{"formula": "amorphous Sb21Se79", "xc": "r2SCAN+rVV10", "high-frequency dielectric constant": 8.63, "static dielectric constant ε0": 14.5}